Calculated properties

r2SCAN+rVV10 run on clean (010) surface of β-Ga2O3, surface O atom (bonded to 2 Ga, and to C of the adsorbate; 0.9 Å above the adsorbate-free surface's top heavy atom) beside intact adsorbed HCOOH, coverage 0.73 per nm² (remark: the surface is metastable, as it has a lower form; at best metastable, as a reacted form is lower; a bond of the surface opens) finished: shortest O-Ga bond distance = 1.92 Å, length of the longest oxygen–gallium bond = 1.99 Å, substrate–adsorbate bond distance d(O–C) = 1.46 Å